Calculated properties

r2SCAN, from the optical spectrum predicts that CaRh2P2 (space group #139) has a Drude plasma frequency of 3.07 eV. r2SCAN+rVV10 predicts that BiNbO2Cl4 (space group Pm) has an enthalpy of formation of -1.63 eV/atom. GGA-PBE predicts that Th3Ga (space group #63) has a volume per atom of 29.6 Å3/atom. r2SCAN+D4 predicts that YBiO2Cl2 (space group #11) has a volume per atom of 18.4 Å3/atom.